Simulation summary

Task: estimate the hybrid DFT (HSE06) result for In-site Zn (ZnIn) (next to 1 As and 3 Sb) in In2Al4AsSb5 (space group P1) (1 in 4).
Answer: theoretical widest gap near the Fermi level 0.829 eV and theoretical gap between filled and empty levels 0.000 eV

Q: What does hybrid DFT (HSE06) give for a neutral As-on-Al antisite (next to 2 As and 2 Sb) in InAl3As2Sb2 (space group P-4m2) (32-atom cell)?
A: The theoretical widest gap near the Fermi level is 0.296 eV and the theoretical gap between filled and empty levels is 0.296 eV.

Task: estimate the DD-r2SCANH result for N-site C (CN) (site 5 of 6) in BaWN3 (space group P1) (1 in 18).
Answer: theoretical widest gap near the Fermi level 1.351 eV, theoretical gap between filled and empty levels 1.351 eV, net spin moment of the cell 1 μB and largest spin moment on one atom 0.177 μB

Q: What does TASK give for a neutral Se interstitial (Se_i) in Cd4HgZnSe6 (space group P3m1) (48-atom cell)?
A: The theoretical widest gap near the Fermi level is 0.992 eV and the theoretical gap between filled and empty levels is 0.992 eV.